With DFT-r2SCAN, we obtain for ε-VO(PO$_{4}$) in No. 9 a shear modulus G of 42 GPa and a Young's modulus of 102 GPa.
With r2SCAN+rVV10, under hydrostatic pressure, we obtain for inverse perovskite LiSrH3 in Pm-3m a bulk modulus from hydrostatic compression of 46 GPa.